Hf3S4Se2 [No. 12], two-dimensional crystal, 1 layer / PET-MAD-S 1.6+D3(BJ) (machine-learned potential) / energy of cleavage 0.3 J m-2
3R-MoSe2 [R3m], sheet, 4 layers / PET-OMAD-S+D3(BJ) (machine-learned potential) / energy of cleavage 0.9 J m-2
4H-SnS2 [P63mc], sheet, 4 layers / PET-OMAD-S+D3(BJ) (machine-learned potential) / energy of cleavage 0.5 J m-2
1T-HfSe2 [P-3m1], sheet, 5 layers / CHGNet 0.3.0+D3(BJ) (machine-learned potential) / energy of cleavage 0.5 J m-2
YScCl6 [R3], sheet, 2 layers / PET-OMAD-S+D3(BJ) (machine-learned potential) / energy of cleavage 0.3 J m-2
InGaSeTe [R3m], sheet, 2 layers / PBE+D3(BJ) / energy of cleavage 0.3 J m-2
3R-MoS2 [R3m], sheet, 2 layers / r2SCAN+D3(BJ) / energy of cleavage 0.5 J m-2
Zn2PI [No. 160], two-dimensional crystal, 1 layer / PBE+D3(BJ) / energy of cleavage 0.3 J m-2
Ga2SeS [No. 160], two-dimensional crystal, 2 layers / PBE+D3(BJ) / energy of cleavage 0.3 J m-2
CrAsBr [P3m1], sheet, 2 layers / rev-vdW-DF2 / energy of cleavage 0.4 J m-2
MgSn2O3 [No. 67], two-dimensional crystal, 2 layers / r2SCAN+D3(BJ) / energy of cleavage 0.3 J m-2
Nb2CS2 [No. 166], two-dimensional crystal, 3 layers / rev-vdW-DF2 / energy of cleavage 0.4 J m-2
Sb2S3 [Pnma], sheet, 2 layers / SevenNet-l3i5+D3(BJ) (machine-learned potential) / energy of cleavage 0.6 J m-2
SnBiSbS4 [No. 160], two-dimensional crystal, 1 layer / rev-vdW-DF2 (remark: doubtful: it includes the strain energy of another functional's geometry) / energy of cleavage 0.3 J m-2
GST124 (GeSb2Te4) [No. 160], two-dimensional crystal, 1 layer / r2SCAN+rVV10 / energy of cleavage 0.3 J m-2
nickel bromide (NiBr2) [No. 166], two-dimensional crystal, 1 layer / LDA / energy of cleavage 0.2 J m-2